MACE-MPA-0 (machine-learned potential) run on V2CrIr2CuGa2 in P-4m2 finished: lowest optical phonon frequency at Γ (imaginary shown as negative) = 29.56 1/cm
B3LYP run on As2 Ba4 O1 in I4mm finished: calculated VBM–CBM gap = 1.73 eV
DFT (PBEsol) run on Ag2 Cu3 in R3̄m finished: elastic stiffness coefficient c33 = 223.7 GPa, elastic stiffness coefficient c44 = 38.62 GPa, Poisson's ratio ν_H in the Hill approximation = 0.369, longitudinal wave velocity of the polycrystalline aggregate = 4.439 km/s, polycrystalline shear wave velocity = 2.023 km/s, θ_D from the mean sound velocity = 284.0 K
HSE06 hybrid DFT run on F11 O5 Sb7 in C2 finished: calculated VBM–CBM gap = 4.76 eV
mBEEF run on C5 Cr1 Mo2 W2 in Cm (remark: doubtful: it includes the strain energy of another functional's geometry) finished: formation energy per atom = 0.00 eV atom⁻¹
DFT (PBEsol) run on RbSnBi in P63mc finished: lowest optical phonon frequency at Γ (imaginary shown as negative) = 25.76 1/cm
PET-OMat-S+D3(BJ) (machine-learned potential) run on Al2 S4 Te1 in C2/m finished: isotropic shear modulus μ (Hill approximation) = 16.52 GPa, Young's modulus (Voigt–Reuss–Hill average) = 40.49 GPa, Poisson's ratio ν_H in the Hill approximation = 0.226
WC run on Ni1 Pt2 Si3 Zr3 in P3m1, lattice parameters set to Ti₃Pt₂NiSi₃ values finished: electron effective mass m* = 1.10 mₑ
AM05+SOC run on La1 Ni2 O6 Ta1 in R3 finished: magnetic moment = 0.00 μB/atom
DFT (PBEsol) run on Y3TiSn2N2 in P3m1 finished: bulk modulus B = 110 GPa
r2SCAN meta-GGA run on Ge1 O4 U1 in I4₁/amd finished: maximum spin magnetic moment on a single atom = 1.984 μB
DFT (PBEsol) run on Al1 Ca1 Ge1 in P6̄m2, lattice parameters set to BaAlGe values (remark: without LO-TO splitting) finished: highest-frequency Γ mode without LO–TO splitting = 335 1/cm
vdW-DF-C09 run on Al2 Cu1 I1 S3 in Cm finished: electron effective mass m* = 0.53 mₑ
PET-OMat-S (machine-learned potential) run on Pt2AgCu2 in I4mm finished: elastic stiffness coefficient c44 = 74.49 GPa, Poisson's ratio ν_H in the Hill approximation = 0.346, longitudinal wave velocity of the polycrystalline aggregate = 4.035 km/s, polycrystalline shear wave velocity = 1.957 km/s, θ_D from the mean sound velocity = 268.7 K
MACE-MPA-0 (machine-learned potential) run on Co4 Si1 V3 in Pmmm (remark: doubtful: it relaxed to a cell whose proportions differ from the given one's by over 8%) finished: formation energy per atom = -0.21 eV atom⁻¹
HSE06 hybrid DFT run on B2 Ho1 Ni3 in P6/mmm (remark: not the ground state) finished: magnetic moment = 0.85 μB/atom
r2SCAN meta-GGA run on CaAu2Al in P63/mmc, on the lattice of CaCu2Al finished: calculated VBM–CBM gap = 0.00 eV
PBEsol+D3(BJ) run on Cd1 Cu2 Si1 Te4 in Ama2, strained +2.25% in shear between [100] and [010] finished: electron effective mass m* = 0.08 mₑ
r2SCAN meta-GGA run on Al2 Lu1 O6 Sc1 in P3̄m1 finished: orientationally averaged effective hole mass (harmonic average) = 1.163 mₑ
DFT (PBEsol) run on In3 Mg1 Rh1 in Pm3̄m (remark: without LO-TO splitting) finished: highest-frequency Γ mode without LO–TO splitting = 267 1/cm
GFN1-xTB (tight binding) run on Ga2Al2As3Sb in R3m finished: lowest optical phonon frequency at Γ (imaginary shown as negative) = 12.70 1/cm
MACE-MPA-0 (machine-learned potential) run on Mg2 Pb1 Se2 Te1 in Immm, +2.25% [001] uniaxial strain finished: cell volume per atom = 26.4 Å³/atom
rev-vdW-DF2 run on Br4 Cl2 Ge3 in P3̄m1 finished: electron effective mass m* = 0.42 mₑ
r2SCAN meta-GGA run on Ca2NiN2 in C2/m, +0.5% uniaxial strain along [010] finished: lattice constant a = 10.69 Å, b = 4.940 Å, cell parameter along the c axis = 6.777 Å, density = 3.678 g/cm3, nearest-neighbor distance averaged over all atoms = 2.042 Å, shortest Ni–neighbor distance in the first coordination shell = 1.819 Å
DFT (PBEsol) run on Al1 O3 Y1 in Pnma, +1% biaxial strain in (001), no Poisson relaxation finished: orientationally averaged effective hole mass (harmonic average) = 1.101 mₑ, E(ε) − E(0) = 2.574 meV/atom, direction-averaged in-plane stress σ_ip (positive for tension) = 4.417 GPa
r2SCAN+D3(BJ) run on 3R-MoSe₂ finished: electron effective mass m* = 0.61 mₑ [measured: MoSe2 (P63/mmc): electron mass = 0.8 m_e (monolayer)]
PET-OMat-S (machine-learned potential) run on Pb3Si4C3 in R3m (remark: without LO-TO splitting) finished: highest-frequency Γ mode without LO–TO splitting = 1114 1/cm
r2SCAN meta-GGA run on Cd1 Co1 O2 in P4/mmm finished: magnetic moment = 0.75 μB/atom
HSE06 hybrid DFT run on Al1 B3 N4 in R3m finished: calculated lowest direct bandgap = 5.527 eV
r2SCAN meta-GGA run on HfZr4Zn in P4/mmm, +0.75% biaxial strain in the (100) plane finished: cell parameter along the c axis = 12.60 Å, density = 7.733 g/cm3, nearest-neighbor distance averaged over all atoms = 3.051 Å, shortest Zn–neighbor distance in the first coordination shell = 2.917 Å, distance from Zn to its farthest first-shell neighbor = 3.245 Å, lattice strain Δd/d_0 of the (100) planes = -0.731 %
r2SCAN+rVV10 run on Cl6 In2 Ti1 in P3̄m1 finished: formation energy per atom = -1.53 eV atom⁻¹
r2SCAN meta-GGA run on C2 Hf1 N2 V2 Zr1 in C2/m finished: density of states within about 0.4 eV of the Fermi energy = 0.506 states/eV per atom, spin polarisation of the electronic states near the Fermi level = 55.39 %, maximum spin magnetic moment on a single atom = 1.760 μB